Simulation summary

Compound & Symmetry & Method & Number of 5p electrons per cesium atom in filled states & DOS-weighted average of E − E$_{VBM}$ over occupied Cs 5p states [eV] & Number of 3p electrons per aluminum atom in filled states & Number of 6s electrons per bismuth atom in filled states & DOS-weighted average of E − E$_{VBM}$ over occupied Bi 6s states [eV] & Number of 6p electrons per bismuth atom in filled states \\
\hline
Cs$_{2}$NaAlBi$_{2}$ & Ibam & r2SCAN+rVV10 & 6.0 & -9.60 & 1.9 & 1.7 & -10.05 & 4.2 \\